{"compound": "isolated Ta adatom on monolayer WSe2 under 1.5% biaxial tensile strain", "method": "r2SCAN+rVV10", "remark": "the adatom is metastable, as it's lower once it enters or rearranges the surface", "distance to the nearest Se atom (at its lowest site) [Å]": 2.53, "height above the clean surface's outermost atom (at its lowest site) [Å]": 1.58, "Bader charge (at its lowest site) [e]": 0.73, "magnitude of its Hirshfeld spin moment (at its lowest site) [μB]": 3.01}
{"compound": "H adatom on single-layer 1T-HfSe2", "method": "r2SCAN+rVV10", "remark": "may depend on the cell and k-mesh", "distance to the nearest Se atom (at the easiest hop's saddle) [Å]": 1.88, "height above the clean surface's outermost atom (at the easiest hop's saddle) [Å]": 0.07, "Bader charge (at the easiest hop's saddle) [e]": -0.06, "magnitude of its Hirshfeld spin moment (at the easiest hop's saddle) [μB]": 0.00}